DFT results

[PBEsol] tetragonal BiScCa (I4/mmm): bulk modulus = 47 GPa
[r²SCAN] tetragonal BeCaO2 (I-42d): bulk modulus = 137 GPa
[r2SCAN+D4] rhombohedral ThTbC (R3m): bulk modulus = 63 GPa
[r²SCAN] monoclinic TaTiLuO6 (P2_1/c): bulk modulus = 194 GPa
[r²SCAN] monoclinic SnRh2Ge (P2_1): bulk modulus = 125 GPa
[r2SCAN+rVV10] Ca8Ga2Al (C2/m): bulk modulus = 28 GPa
[r²SCAN] RhAs2 (P21/c): bulk modulus = 147 GPa
[r2SCAN+rVV10] RuGa31Sb24As8 (Cm): bulk modulus = 60 GPa
[r²SCAN] monoclinic WTi15Si16 (Cm): bulk modulus = 161 GPa
[r²SCAN] NiAs-type CoSb: bulk modulus = 112 GPa
[r²SCAN] tetragonal AuPd6Zr (P4/mmm): bulk modulus = 179 GPa
[r²SCAN] Zn2Sn2As3N (C2): bulk modulus = 75 GPa
[r2SCAN+U] Ca2FeSbO6 (P21/c): bulk modulus = 170 GPa
[r²SCAN] orthorhombic VBa2N3 (Cmce): bulk modulus = 80 GPa
[r2SCAN+rVV10] triclinic Sn5La12Se28 (P1): bulk modulus = 52 GPa
[r²SCAN] tetragonal HfGeTe (P4/nmm): bulk modulus = 40 GPa